Simulation summary

PBEsol on HSE06 geometries predicts that a Ti dopant on a Zr site ($\mathrm{Ti_{Zr}}$) in monoclinic ZrO$_{2}$ (charge +2, spin 1, about C1 symmetry, nucleus: O with 1 Ti at 1.89 Å and 2 Zr at 2.21 to 2.41 Å, 2.54 Å from the atom with the most spin) (remark: a lower, rearranged state exists) has a ¹⁷O isotropic hyperfine coupling constant of -16.7 MHz, a ¹⁷O anisotropic hfi parameter (A∥ − a)/2 of -11.2 MHz, a ¹⁷O nuclear quadrupole coupling e²Qq/h of -2.39 MHz and a net unpaired spin inside the atomic Voronoi polyhedron of 0.353 electrons. r²SCAN+rVV10 on rescaled rev-vdW-DF2 geometries gives one Ag atom filling a monovacancy 3.9 Å beneath the Pd(100) surface (remark: the same calculation in rev-vdW-DF2 missed its lab check on pure metals) an energy to replace one palladium atom with silver using the elemental solids as reservoirs of -0.06 eV. LAK on r²SCAN geometries predicts that an O atom (bonded to 3 In and 1 Zn; to 2 In and 1 Zn without the defect; 2.98 Å from the defect) at interstitial H (charge -1; as a hydroxyl; nearest metals In at 2.7 Å, In at 2.7 Å, In at 2.9 Å, In at 3.1 Å and Zn at 3.1 Å) in a-InZnO (In:Zn = 1:1) (remark: such values missed their lab check; a learned potential made the glass; it may ionize in a larger cell; metals trap two of the electrons, and in HSE06 such forms are almost never as stable as charge +1; includes a lasting rearrangement of the glass) has a ¹⁷O quadrupole coupling constant (C_Q) of 3.50 MHz. r²SCAN + transition-state theory with r²SCAN vibrations predicts that a missing aluminum atom on the D022 Al$_{3}$Ta(101) surface terminated by aluminum (most stable termination, unreconstructed) (remark: this method missed its lab check on pure metals' adatoms; this ideal face wouldn't be stable in equilibrium) has a log10 D$_{defect}$ (cm²/s) at 300 °C, ∥ [010] of -9.3, a log10 surface mass diffusivity δD [cm³/s], stoichiometric crystal, [010] direction, 100 °C of -25.5, a log10 surface mass diffusivity δD [cm³/s], stoichiometric crystal, [010] direction, 300 °C of -20.4 and a log10 surface mass diffusivity δD [cm³/s], stoichiometric crystal, [010] direction, 400 °C of -19.0.